{"formula": "SbP2O6", "sg": "Cmcm, no. 63", "case": "121Sb Mössbauer parameters", "xc": "r2SCAN meta-GGA", "isomer shift (IS) at the Sb site relative to InSb [mm/s]": -8.33, "Sb Mössbauer quadrupole coupling constant e²qQ [mm/s]": 28.77, "electric field gradient Vzz at Sb [×10²¹ V/m²]": -65.6, "asymmetry parameter of the electric field gradient at Sb": 0.24}